Simulation summary

F_O in amorphous In-Ga-Zn-O (In:Ga:Zn = 1:1:2), O site, pre-defect bonds 1.88/1.88 Å to Zn and 2.08 Å to In, EF = EC, vs. ½F2 and ½O2 by DD-PBE0 (remark: a learned potential made the glass; not checked against measurements; one site in one model; may include the glass's own relaxation; includes a lasting rearrangement of the glass) → formation energy (charge -1) 0.01 eV
CN adsorbed on Mo(110) by RPBE//rev-vdW-DF2 (remark: the same calculation in rev-vdW-DF2 missed its lab check) → formation energy (against CH4(g), NH3(g) and H2(g)) 1.12 eV
CH2CC adsorbed on Si-terminated PtSi(011) (axes b < a < c) by rev-vdW-DF2 (remark: this method missed its lab check) → formation energy (against CH4(g) and H2(g)) 4.12 eV
interstitial F in amorphous In-Ga-Zn oxide (In:Ga:Zn = 3:1:2), at a site where it rests at charge -1 as a fluoride ion, with F bonded to Ga at 1.99 Å, In at 2.28 Å, Fermi level at the conduction band minimum, against ½F2 by DD-PBE0 (remark: a learned potential made the glass; not checked against measurements; one site in one model) → formation energy (charge -1) -3.20 eV
N on O's site in amorphous In-Ga-Zn oxide (In:Ga:Zn = 5:1:6), at an O site originally bonded to Zn at 1.99 Å, In at 2.05 Å, Zn at 2.12 Å, In at 2.31 Å, Fermi level at the conduction band minimum, against ½N2 and ½O2 by HSE06 (remark: a learned potential made the glass; not checked against measurements, and a related check on crystals missed; one site in one model) → formation energy (charge +1) 5.57 eV, formation energy (charge -1) 4.41 eV
COOH adsorbate on the mixed molybdenum/nitrogen termination of beta-Mo2N(001) by optB88-vdW//rev-vdW-DF2 (remark: the same calculation in rev-vdW-DF2 missed its lab check) → formation energy (against H2O(g), CH4(g) and H2(g)) 0.28 eV
Al/Rh-terminated RhAl(110) with adsorbed Al(CH2CHCH2)(C2H5) by rev-vdW-DF2 (remark: this method missed its lab check; a bond is so stretched that an adsorbate may be little more than its pieces) → formation energy (against Al(s), CH4(g) and H2(g)) 2.32 eV
Cu(111) with adsorbed CH3C(O)O by rev-vdW-DF2 (remark: this method missed its lab check) → formation energy (against CH4(g), H2O(g) and H2(g)) 1.71 eV
interstitial C near the interface of SiO2 on the polar faces of 4H-SiC, 6.1 Å into the 4H-SiC from interface 2, the C face, (000-1), of 4H-SiC against SiO2, bonded to 1 C + 2 Si at charge +2, bonded to 4 Si at charge -2, Fermi level at the VBM of 4H-SiC, against graphite by r2SCAN (remark: one site in one model; not checked against measurements) → formation energy (charge +1) 5.08 eV, formation energy (charge 0) 6.22 eV
TiN (Fm-3m, No. 225), Va_N^×, Δμi ≤ 0 and vacancy E_f ≥ 0 as the only bounds on the rich limits, no limits from other compounds by RPBE on r2SCAN geometries (remark: not checked against measurements) → formation energy (Ti-rich) 0.00 eV, formation energy (N-rich) 1.76 eV
Ta(NH)Br2 adsorbed on N-terminated ε-TaN(10-11) by rev-vdW-DF2 (remark: this method missed its lab check) → formation energy (against Ta(s), HBr(g), NH3(g) and H2(g)) -5.80 eV
one F atom replacing one O atom in a-InGaZnO4 at a reduced density of 5.24 g/cm³, O site, pre-defect bonds 1.81/1.85 Å to Ga and 2.01 Å to Zn, EF = EC, vs. ½F2 and ½O2 by HSE06 (relaxed in HSE06) (remark: a learned potential made the glass; not checked against measurements; one site in one model; may include the glass's own relaxation) → formation energy (charge +1) -0.21 eV